{"formula": "Ru(acac)(CO)2* dissociation on Ru(0001) (forming Ru(CO)2* + acac*)", "case": "acac: acetylacetonate", "xc": "harmonic transition-state theory on RPBE//rev-vdW-DF2", "log10 k_f(200 °C) in s⁻¹": 5.8, "log10 k_f(300 °C) in s⁻¹": 7.3, "log10 k_f(400 °C) in s⁻¹": 8.3, "log10 of the site-normalized backward rate constant in s⁻¹ at unit coverages, 300 °C": 9.7}
{"formula": "the reaction CH2CHC* + O* → CHCHC* + OH* on Ir(211)", "xc": "harmonic transition-state theory on rev-vdW-DF2", "remark": "this method missed its lab check on barriers", "log10(k_f/s⁻¹) at 200 °C, per site at unit coverages": -2.0, "log10(k_f/s⁻¹) at 300 °C, per site at unit coverages": 0.7, "log10(k_f/s⁻¹) at 400 °C, per site at unit coverages": 2.7, "log10 of the site-normalized backward rate constant in s⁻¹ at unit coverages, 300 °C": -2.2}
{"formula": "reaction Mo(CO)6* + O* → Mo(CO)5* + CO2* on the Mo(111) surface", "xc": "harmonic transition-state theory on rev-vdW-DF2", "remark": "this method missed its lab check on barriers; a lower minimum lies just before the saddle", "log10(k_f/s⁻¹) at 200 °C, per site at unit coverages": -0.6, "log10(k_f/s⁻¹) at 300 °C, per site at unit coverages": 1.9, "log10(k_f/s⁻¹) at 400 °C, per site at unit coverages": 3.7}
{"formula": "the reaction CH3CH2CHC* → CH2CH2CHC* + H* on Rh(211)", "xc": "harmonic transition-state theory on RPBE//rev-vdW-DF2", "log10 k_f(200 °C) in s⁻¹": 5.5, "log10 k_f(300 °C) in s⁻¹": 6.6, "log10 k_f(400 °C) in s⁻¹": 7.4, "log10 of the site-normalized backward rate constant in s⁻¹ at unit coverages, 300 °C": 7.7}